When La8Ti7Sb8SiO48 [P312] is calculated with HSE06 hybrid DFT, the theoretical band gap with spin-orbit coupling is 4.76 eV, the density is 5.53 g/cm³ and the energy above competing phases is 7 meV/atom.
When Br<sub>48</sub>Er<sub>7</sub>Na<sub>24</sub>Y [P-1] is calculated with HSE06 hybrid DFT (remark: 4f levels left out), the theoretical band gap with spin-orbit coupling is 5.43 eV.